sulfur trioxide (SO3) (P21/c, #14), -2% [001] uniaxial strain / SevenNet-0+D3(BJ) (machine-learned potential) / E_strain 0.422 meV per atom / σ_uniaxial (tensile > 0) -0.550 GPa
Ga5InAsSb5 (P3m1, #156), +1.2% [0001] uniaxial strain / PET-OMat-S (machine-learned potential) / E_strain 1.181 meV per atom / σ_uniaxial (tensile > 0) 1.029 GPa
Zr4NO (I41md), -1% uniaxial strain along [001] / PBEsol / E_strain 1.562 meV per atom / σ_uniaxial (tensile > 0) -3.096 GPa
Al5CuIrTi (P3m1, #156), biaxially strained by +2% in the (0001) plane / PET-OMAD-S (machine-learned potential) / E_strain 9.223 meV per atom / ⟨σ∥⟩ (tension positive) 4.764 GPa
Cu2LuO4 (I41/a, #88), +2% [001] uniaxial strain / SevenNet-l3i5 (machine-learned potential) / E_strain 3.719 meV per atom / σ_uniaxial (tensile > 0) 5.540 GPa
rock-salt yttrium nitride (Fm-3m, #225), biaxially strained by +0.8% in the (110) plane / LDA / E_strain 2.137 meV per atom / ⟨σ∥⟩ (tension positive) 3.106 GPa
Cr3MoNbC2 (Cm, #8), +2% [001] uniaxial strain / PBEsol / E_strain 2.485 meV per atom / σ_uniaxial (tensile > 0) 3.963 GPa
CuPt3Ge6 (R-3m, #166), +2% [0001] uniaxial strain / MACE-MPA-0 (machine-learned potential) / E_strain 2.823 meV per atom / σ_uniaxial (tensile > 0) 2.489 GPa